DFT results

With DFT-PBEsol, we obtain for a (100)-oriented Ge2 Rh2 Tb1 surface (I4/mmm) (6.1 Å thick) a vacuum work function of 4.13 eV.

With DFT-PBEsol, we obtain for the (110) surface of Ti5Ru4Cu (P4/m) (14.4 Å film) a vacuum work function of 3.89 eV.

With HISS, we obtain for a (0001)-oriented Ni3 Ta1 surface (R-3m) (19.2 Å thick) a vacuum work function of 5.08 eV.

With DFT-PBEsol, we obtain for a (110)-oriented bismuth dioxide surface (C2/c) (5.9 Å thick) a vacuum work function of 5.62 eV.

With DFT (LDA), we obtain for a (11-20)-oriented indium(I) selenide surface (P-3m1) (8.1 Å thick) a vacuum work function of 4.03 eV.

With DFT-PBEsol, we obtain for the (100) surface of BaPtGa (P4/nmm) (6.9 Å film) a vacuum work function of 2.90 eV.

Calculations on a (110)-oriented Ca1 P1 Rh1 surface (I4_1md) (10.2 Å thick) with r2SCAN+SOC yield a vacuum work function of 3.73 eV.

With DFT (r2SCAN), we obtain for a (110)-oriented Pd5 Sc4 Zr1 surface (P4/mmm) (4.6 Å thick) a vacuum work function of 3.43 eV.

Calculations on the (101) surface of Hf2Rh2Au (P4/mbm) (10.3 Å film) with r2SCAN+SOC yield a vacuum work function of 3.75 eV.

Calculations on a (010)-oriented Al6 Co5 Ru1 surface (Cmmm) (18.1 Å thick) with BEEF-vdW yield a vacuum work function of 5.02 eV.

With SCAN+rVV10, we obtain for a (100)-oriented Co1 Ga1 Pt1 Ti1 surface (I-4m2) (9.6 Å thick) a vacuum work function of 4.47 eV.

With hybrid DFT (HSE06), we obtain for the (110) surface of Zr2PdGa (P4/mmm) (6.4 Å film) a vacuum work function of 3.97 eV.